Simulation summary

Q: What does r2SCAN+SOC give for PbGe2Si2 [Imm2]?
A: The mean density of states in a window of roughly ±0.2 eV centred on E_F is 0.040 states/eV per atom.

Task: estimate the MS-B86bl result for FeInMn2 [F-43m, no. 216] (at the lattice parameters of Mn2FeAl).
Answer: mean density of states in a window of roughly ±0.2 eV centred on E_F 0.744 states/eV per atom, Fermi-surface average of v_F 2.143 10⁵ m/s, spin polarisation near the Fermi level 24.99 % and highest spin magnetic moment among all atomic sites 3.299 μ_B